Computed values

SnSi$_{2}$Ge$_{3}$ (space group I$\bar{4}$m2) by DFT-PBE (remark: doubtful: it includes the strain energy of another functional's geometry) => formation energy 0.1 eV/atom
rock-salt ZnO (space group Fm-3m) by DFT-PBEsol => formation energy -1.4 eV/atom; vs experiment: ZnO (wurtzite, P63mc): formation enthalpy -350.5 kJ/mol (298.15 K)
SnWO5 (space group Pmc21) by DFT-r2SCAN => formation energy -1.9 eV/atom
PbSnSSe (space group R3m) by DFT (LDA) (remark: doubtful: it includes the strain energy of another functional's geometry) => formation energy -0.6 eV/atom
GeSb$_{2}$Se$_{4}$ (space group R3m), 2D slab, 1 layer by DFT (LDA) => formation energy -0.2 eV/atom
AuCu$_{2}$AsSe$_{3}$S (space group Cm) by DFT (LDA) (remark: doubtful: it includes the strain energy of another functional's geometry) => formation energy 0.0 eV/atom
In$_{3}$As$_{2}$Sb (space group Cm) by vdW-DF-C09 => formation energy -0.1 eV/atom
AgMg$_{2}$GaSe$_{2}$S$_{2}$ (space group Pmn2$_{1}$) by DFT-PBEsol => formation energy -0.9 eV/atom